When Sc2ZrSe4 in Cmmm is calculated with DFT-PBEsol, the θ<sub>D</sub>^el is 341.1 K.
When AuIn<sub>3</sub>Sb<sub>2</sub>Te<sub>2</sub> in P-4m2 is calculated with DFT-PBEsol, the bulk elastic modulus is 46 GPa.
When CuGaS<sub>2</sub> in R-3m is calculated with DFT-PBEsol, the frequency of the lowest Γ-point optical mode (negative values denote imaginary frequencies) is 76.33 cm⁻¹.
We ran DFT-PBEsol on W3Mo5 in Fmmm and found that its DOS near E<sub>F</sub> (about ±0.2 eV) is 0.573 states/eV per atom.
We ran HSE03 on ZrTa5Al3C3 in Cm and found that its calculated energy gap is 0.0 eV.
When MgAl<sub>2</sub>HfN<sub>4</sub> in P2/m is calculated with DFT-HSE06, the harmonic average of the effective mass of holes over crystal directions is 0.485 m_0.
When BaSrZn in F-43m is calculated with DFT-PBEsol, the frequency of the lowest Γ-point optical mode (negative values denote imaginary frequencies) is 89.87 cm⁻¹, the electron-phonon coupling constant λ is 0.799 and the electronic mean free path at T = 300 K is 1.939 nm.
When Fe<sub>2</sub>Zn<sub>2</sub>Ge in P-3m1 is calculated with PET-OMat-S (machine-learned potential), the frequency of the lowest Γ-point optical mode (negative values denote imaginary frequencies) is 55.26 cm⁻¹.
When CaZn3Te4 in P-4m2 is calculated with DFT-r2SCAN, the harmonic average of the effective mass of holes over crystal directions is 0.715 m_0.
When CuVN<sub>2</sub> in R-3m is calculated with DFT-HSE06, the DOS near E<sub>F</sub> (about ±0.2 eV) is 0.073 states/eV per atom.
We ran HSE12s on ordered MgSn<sub>0.5</sub>Ge<sub>0.5</sub>Se<sub>3</sub> in R3 and found that its calculated E<sub>g</sub>^dir is 0.979 eV.
We ran DFT-PBEsol on MoMn4 in I4/m and found that its second-order elastic constant C<sub>13</sub> is 234.2 GPa, its second-order elastic constant C<sub>33</sub> is 300.9 GPa, its second-order elastic constant C<sub>44</sub> is 129.9 GPa, its maximum local spin moment is 1.113 μB, its Hill-averaged Poisson ratio is 0.348 and its longitudinal sound speed in the polycrystalline material is 6.482 km/s.